CuSrLi3N2 in Imma
functional: r2SCAN meta-GGA
crystallographic density D_x: 3.46 g/cm3
energy relative to competing phases: 17 meV atom⁻¹
cohesive energy (E_coh): 3.35 eV atom⁻¹